| Compound | Case | Functional | Remark | Result |
|---|---|---|---|---|
| RuCp2 adsorbed on α-quartz SiO2(0001) with 9.7 geminal silanols per nm² | coverage 0.70 per nm², intact | ωB97M-V//r2SCAN+rVV10 | the same calculation in r2SCAN+rVV10 missed its lab check | ΔE_ads (negative means binding) -0.61 eV |
| AsH₃ on the Si(100)-(2×1):H surface, one H on every dimer atom | coverage 0.85 per nm², intact | rev-vdW-DF2//r2SCAN+rVV10 | not checked against measurements | ΔE_ads (negative means binding) -0.19 eV |
| HfCp2Cl2 adsorbed on bare β-Mo2N(001) | coverage 0.69 per nm², intact | r2SCAN+rVV10 | this method missed its lab check; the surface is metastable, as it has a lower form; at best metastable, as a reacted form is lower in r2SCAN+rVV10 | ΔE_ads (negative means binding) -2.12 eV |
| SiMe3(NHSiMe3) adsorbed on bare Ir(111) | coverage 0.98 per nm², intact | r2SCAN+rVV10 | this method missed its lab check; at best metastable, as a reacted form is lower in r2SCAN+rVV10 | ΔE_ads (negative means binding) -0.98 eV |
| AlMe2Cl adsorbed on a free monolayer of MoS2 | coverage 0.72 per nm², intact | HSE06-D3//r2SCAN+rVV10 | not checked against measurements; counts from the monomer, though the vapour can be largely dimers | ΔE_ads (negative means binding) -0.84 eV |
| C₂H₄ on MnP-type RhSi(011), Si-terminated, in the b < a < c axis setting | - | RPBE//rev-vdW-DF2 | the same calculation in rev-vdW-DF2 missed its lab check | binding energy to the surface (negative if bound) -0.53 eV; E_form using CH₄ gas and H₂ gas as references 1.90 eV |
| atomic H adsorbed on bare anatase TiO2(101) | coverage 0.86 per nm² | RPBE-D3//r2SCAN+rVV10 | not checked against measurements; a self-trapped state could be lower; the gap nearly closes, so it's sensitive to the cell and method | ΔE_ads (negative means binding) -2.28 eV; adsorption energy relative to ½ H₂ 0.01 eV |
| NMe3 adsorbed on bare α-Al2O3(0001) | coverage 0.73 per nm², intact | r2SCAN+rVV10 | - | ΔE_ads (negative means binding) -2.29 eV |
| Ru(Me-amd)2(CO)2 adsorbed on Al-terminated RuAl(100) | Me-amd: N,N'-dimethylacetamidinate | optB88-vdW//rev-vdW-DF2 | the same calculation in rev-vdW-DF2 missed its lab check | binding energy to the surface (negative if bound) -2.43 eV; formation energy with Ru(s), CH₄(g), NH₃(g), H₂O(g) and H₂(g) as reference species 10.25 eV |
| C₂H₆ on Al-terminated θ-CuAl₂(001) | - | optB88-vdW//rev-vdW-DF2 | the same calculation in rev-vdW-DF2 missed its lab check | binding energy to the surface (negative if bound) -0.25 eV; E_form using CH₄ gas and H₂ gas as references 0.46 eV |
| Pt(MeCp)Me3 adsorbed on bare TiN(100) | coverage 0.86 per nm², intact | r2SCAN+rVV10 | this method missed its lab check; partly dissociated, with a bond stretched by over 18% | ΔE_ads (negative means binding) -2.23 eV |
| SiMe3Cl adsorbed on fluorinated bixbyite In2O3(111), with 3.4 bridging F per nm² | coverage 0.56 per nm², intact | ωB97M-V//r2SCAN+rVV10 | not checked against measurements; at best metastable, as a reacted form is lower in r2SCAN+rVV10 | ΔE_ads (negative means binding) -0.95 eV |